DFT results

crystal  system  theory  remark  ΔΔE_TS (covered − clean, each vs. gas phase) [eV]
the reaction SiHCl3* → SiHCl2* + Cl* on Si-terminated TaSi2(10-12) precovered with 6.5 I per nm²  1.53 nm² cell  RPBE//rev-vdW-DF2  the surface itself rearranges; the layer rearranges into a higher form than its reference, and a lower one may exist; the search may have missed a lower arrangement of the layer; it binds differently on the clean surface  3.19